ZrTiNi2Ge4 (#99)
functional: HSE06
density of states within about 0.2 eV of the Fermi energy: 0.429 states/eV per atom
shear modulus (VRH average): 64.38 GPa
VRH Young's modulus: 165.9 GPa
C11: 202.6 GPa
C12: 70.47 GPa
C13: 113.4 GPa

Ga4AlP2As3 (#160)
functional: PBEsol
remark: doubtful
low-frequency dielectric constant: 13.7